DFT results

Crystal  Symmetry  System  Theory  Computed Eg [eV]
LuMg2Cr3S8  R-3m  -  HSE06  2.6
CuGeON  Pmc21  treated as non-magnetic  r2SCANh  2.0
CdCrO4  I41/a  -  HSE06  2.7
C4H4N8  P21/c  -  HSE06  4.1
Y17Zr6WO36  P1  -  HSE06  1.4
Ca9Pb3O2  P-3m1  -  r2SCAN  0.4
CaBe2N2  I4/mcm  -  HSE06  3.7
ScMn2Al5  I4/mmm  -  r2SCAN  0.0